With SevenNet-0 (machine-learned potential), we obtain for Co8GaNb2Ni (P3m1) a cell volume per atom of 12.3 A^3/atom.
Calculations on Al2Co4NiPt (Cmmm) with EAM (force field) yield a polycrystalline shear modulus in the Voigt-Reuss-Hill approximation of 43.48 GPa, a VRH-averaged elastic modulus E of 118.5 GPa, a ν_H of 0.362, a v_L (polycrystal) of 4.753 km s⁻¹, a v_t (polycrystal) of 2.209 km s⁻¹ and a Θ_D (elastic) of 317.8 K.
With SevenNet-l3i5 (machine-learned potential), we obtain for Mo5Al2C3 (R-3m) a polycrystalline shear modulus in the Voigt-Reuss-Hill approximation of 57.79 GPa, a VRH-averaged elastic modulus E of 157.8 GPa, a C11 of 247.7 GPa, a C12 of 144.2 GPa, a C13 of 175.7 GPa and a C33 of 285.8 GPa.
Calculations on LaMg3Zr2 (P4/mmm) with HSE yield a calculated bandgap of 0.00 eV.
Calculations on Pb3SSeSnTe2 (Pmm2) ((001) biaxial strain, ε = +1.6%) with M08-HX (remark: doubtful) yield a calculated direct band gap of 2.512 eV.
In experiments on PtTi3 (A15, Pm-3n), the band gap is 0 eV (a metal, no gap). With PBEsol+DMFT, we obtain for PtTi3 (Pm-3m) a calculated bandgap of 0.00 eV.
With SCAN, we obtain for Al2In3PSb4 (C2) ((001) biaxial strain, ε = -3%) (remark: doubtful) an electron effective mass m* of 0.15 m0.
Calculations on Al5As5GaSb (Pmm2) (strained +4.5% in shear between [100] and [010]) with r2SCAN+rVV10 yield a calculated direct band gap of 1.217 eV.